DFT results

crystal & system & theory & remark & result \\
\hline
Ru(EtCp)2 adsorbed on bare θ-TaN(0001), ending in Ta & coverage 1.12 per nm², intact & r2SCAN+rVV10 & the program warned about an electronic state; partly dissociated, with a bond stretched by over 18%; the surface is metastable, as it has a lower form & work function shift upon adsorption -1.80 eV \\
AlCl₃ adsorbed on an aluminum-terminated Al₃Ta(110) slab precovered with 8.6 chlorine atoms per nm² & surface cell area 1.4 nm² & rev-vdW-DF2 & the surface itself rearranges; the layer rearranges into a higher form than its reference, and a lower one may exist; an adsorbed state may be short-lived; the layer has a lower arrangement that the search missed; may include a further rebuilding of the surface & adsorbate-induced work function change 0.34 eV; largest harmonic frequency of the adsorbed species 530 cm⁻¹ \\
CoCp2 adsorbed on bare Al(111) & coverage 0.91 per nm², intact & r2SCAN+rVV10 & - & work function shift upon adsorption -1.14 eV; unsigned net spin moment of the adsorbate by Hirshfeld population analysis 0.71 Bohr magnetons \\